DFT results

When the (110) surface plane of Pt-Au compound Pt5Au (P4/mmm) (7.9 Å film) is calculated with r2SCAN+SOC, the vacuum work function is 5.59 eV. When Pb substituting for Al (site 1 of 2) in In3Al2P5 (Cm) (1 in 6) is calculated with TASK (remark: doubtful), the net μ_spin per cell is 0.125 μB and the largest atomic spin magnetic moment is 0.014 μB. We ran CHGNet 0.3.0 (machine-learned potential) on Sr2V2O7 (distrontium divanadate) (C2/m) and found that its bulk modulus K is 53 GPa. We ran MACE-MPA-0 (machine-learned potential) on neutral antisite Cu on the Ni sublattice (Cu_Ni) (site 1 of 3) in Co-Ni-Cu-Al compound CoNi3Cu2Al6 (Amm2) (24-atom cell, from the pure elements) and found that its defect formation enthalpy ΔHf is 0.84 eV. We ran DFT-r2SCAN on AuAgBiSe3 (gold silver bismuth selenide) (P21/m) and found that its density of states within about 0.4 eV of the Fermi energy is 0.376 states/eV per atom. When the (10-10) surface of Y6MnSn2 (P-62m) (14.0 Å film) is calculated with MACE-MPA-0 (machine-learned potential), the surface energy γ is 0.92 J m⁻². When Ge substituting for Fe in cubic perovskite SrFeO3 (Pm-3m) (25% Ge) is calculated with v2-sregTM, the density of states within about 0.4 eV of the Fermi energy is 0.234 states/eV per atom, the spin polarization near the Fermi level is -17.38 %, the net μ_spin per cell is 11.42 μB and the largest atomic spin magnetic moment is 3.144 μB. When neutral antisite Pd on the Zr sublattice (Pd_Zr) in Zr-Pt-Pd compound Zr6PtPd (Pm-3) (32-atom cell, from the pure elements) is calculated with PET-MAD-S 1.6 (machine-learned potential), the defect formation enthalpy ΔHf is -0.74 eV.